{"compound": "Si–Si oxidation reaction between the HO2⁻ anion and the Si(OH)3–SiH2SiH3 molecular cluster model of silicon in water", "system": "3 further explicit waters, etchant at 1 mol/L, multistep oxidation", "method": "ωB97M-V/SMD//B3LYP-D4", "remark": "this method missed its lab check", "Gibbs energy of the reactant complex relative to the separated reactants (25 °C) [kJ/mol]": -18.1, "Gibbs energy of the first transition state relative to the separated reactants (Si-O forms, 25 °C) [kJ/mol]": 10.8, "Gibbs energy of the intermediate relative to the separated reactants (adduct, 25 °C) [kJ/mol]": -3.0, "Gibbs energy of the second transition state relative to the separated reactants (Si-O forms, Si-Si breaks, O-O breaks and H transfer, 25 °C) [kJ/mol]": 21.1, "Gibbs energy of the product complex relative to the separated reactants (25 °C) [kJ/mol]": -547.6}